{"formula": "an O vacancy with 2 N in place of 2 O beside it near the interface of amorphous SiO2 on amorphous InGaZnO4 (model 2)", "case": "1.2 Å into the amorphous InGaZnO4 from interface 1", "xc": "hybrid DFT (HSE06)", "remark": "one site in one model; a metastable level; includes a wider rearrangement of the stack; this method missed its lab check", "defect level (+3/+2) above EV of a-InGaZnO4 [eV]": 1.00}